DFT results

When a Lu-on-Hf substitution adjacent to a W-on-Hf substitution (LuHf–WHf) in monoclinic hafnium dioxide (charge 0, spin 1/2, about C1 symmetry, nucleus: O with 1 W at 1.96 Å, 1 Hf at 2.04 Å and 1 Lu at 2.17 Å, 1.96 Å from the atom with the most spin) is calculated with HSE06, the smallest-magnitude principal value of the ¹⁷O hyperfine tensor is 5.46 MHz, the ¹⁷O A-tensor eigenvalue of intermediate magnitude is 6.45 MHz, the largest-magnitude principal value of the ¹⁷O hyperfine tensor is -7.15 MHz and the core-polarization contribution to the ¹⁷O isotropic hyperfine coupling constant is 1.22 MHz.